According to r²SCAN, Ca3Pd2Ga2 (space group Pbcm) has a magnetic moment of 0.00 Bohr magnetons per atom.

According to r²SCAN, Al₉Si₂O₁₉B (space group #8) has a magnetic moment of 0.00 Bohr magnetons per atom.

According to r2SCANh, Ni2Mn3O8 (space group C2/m) has a magnetic moment of 0.38 Bohr magnetons per atom.

At the r²SCAN level, Zn₇MgSe₈ (space group #216) shows a magnetic moment of 0.00 Bohr magnetons per atom.

At the HSE06+D3 level, ZnGa2GeN4 (space group I-42m) shows a magnetic moment of 0.00 Bohr magnetons per atom.

According to r²SCAN, wurtz-stannite CdCu₂SiS₄ has a magnetic moment of 0.00 Bohr magnetons per atom.

At the r2SCANh level, anti-Ruddlesden–Popper Ca4As2O (space group I4/mmm) shows a magnetic moment of 0.00 Bohr magnetons per atom.

At the r2SCAN+rVV10 level, BaGe₂O₅ (space group #64) shows a magnetic moment of 0.00 Bohr magnetons per atom.